Calculated properties

DFT (LDA) run on ordered PtNi3Ge1.5Si2.5 (Pm, monoclinic), point defect v_Ni^0 (site 5 of 6), 32-atom host supercell finished: average DOS within approximately ±0.4 eV of the Fermi level = 0.320 states/eV per atom
DFT-r2SCAN run on Ag13In3 (Amm2, orthorhombic), point defect Hg_In (next to 11 Ag and 1 In), 1 out of 6 (remark: doubtful) finished: average DOS within approximately ±0.4 eV of the Fermi level = 0.251 states/eV per atom
AM05 run on YAg2Al2 (Cmme, orthorhombic) finished: average DOS within approximately ±0.4 eV of the Fermi level = 0.508 states/eV per atom
vdW-DF-cx run on ordered Sn0.6Ge0.4 (Cm, monoclinic) finished: average DOS within approximately ±0.4 eV of the Fermi level = 0.102 states/eV per atom